Formula  System  Theory  Remark  Result
adsorbate-free hexagonal La$_{2}$O$_{3}$(0001)  C atom (bonded to H and 2 O, and to O of the surface) of intact adsorbed HCOOH, adsorption density 0.83 nm⁻²  HSE06 ΔSCF on r2SCAN+rVV10 geometries  its lab check passed, but had no case like this; at best metastable, as a reacted form is lower; a bond of the surface opens; a little less sure, as it converged slowly  C 1s BE (vs. E$_{vac}$ of the adsorbate-free surface, one-point calibration to experiment) 293.35 eV
bare C54-TiSi2(001)  C atom (in C5H5; bonded to H and 2 C, and to Ti of the surface; one of 5 alike) of reacted HfCp(NMe2)3 (split into C6H18HfN3 (on Si and Ti) and C5H5 (on Ti)), coverage 0.64 per nm²  RPBE ΔSCF on r2SCAN+rVV10 geometries  its lab check passed, but had no case like this; the thin slab distorts; the surface is metastable, as it has a lower form; other products may be lower  C 1s core-level binding energy relative to E$_{F}$ (calibrated against one experimental peak) 284.44 eV